DFT results

Formula; Case; Functional; Zero-point correction to the reaction energy (to the separated products) [eV]
otherwise chlorine-terminated Si(001) 2x1 surface with rebonded SB-type steps; reaction Br* + H* → HBr(g) (recombinative desorption) at two neighbouring rebonded atoms at a step's foot (Ge-Br and Ge-H), cell cross-section 4.73 nm² parallel to the surface; r2SCAN+rVV10; -0.07